MACE-MPA-0+D3(BJ) (machine-learned potential) gives K2NaSc3Se6 (Cm, No. 8) a polycrystalline shear modulus in the Voigt-Reuss-Hill approximation of 26.12 GPa, a Young's modulus E in the Hill approximation of 65.60 GPa, a highest Γ-point phonon frequency of the simulation cell of 279.6 cm-1, a mixing enthalpy with respect to R3m KScSe2 and R3m NaScSe2 of 12.15 meV atom⁻¹, a Poisson's ratio (Voigt–Reuss–Hill average) of 0.256 and a polycrystalline longitudinal elastic wave velocity v_l of 4.480 km/s.
PET-OMat-S (machine-learned potential) gives AgAl2B6 (P6/mmm) a polycrystalline shear modulus in the Voigt-Reuss-Hill approximation of 65.20 GPa, a Young's modulus E in the Hill approximation of 176.5 GPa, an elastic stiffness constant C11 of 472.3 GPa, an elastic stiffness constant C12 of 145.3 GPa, an elastic stiffness constant C13 of 56.96 GPa and an elastic stiffness constant C33 of 376.6 GPa.